Calculated properties

According to WC, BaB₂PbO₆ in R3̄, No. 148 has a harmonic average of the effective mass of holes over crystal directions of 2.625 m_e.
According to vdW-DF, LuIr4Au in F-43m (on the lattice of LuNi4Au) has an average DOS within approximately ±0.2 eV of the Fermi level of 0.851 states/eV per atom.
At the PBEsol level, MgRuGa in Pmmm, No. 47 shows a bulk modulus B0 of 108 GPa.
According to PBEsol, CuAl in Pnma, No. 62 has a mass density of 5.482 g cm⁻³, a mean NN distance of 2.497 Å, a unit-cell parameter a of 6.337 Å, a cell parameter along the b axis of 2.860 Å, a c of 6.053 Å and a ⟨d⟩ from the Cu site to its 10 NNs of 2.586 Å. Experiment gives CuAl (η, C2/m) a density of 5.31 g/cm³.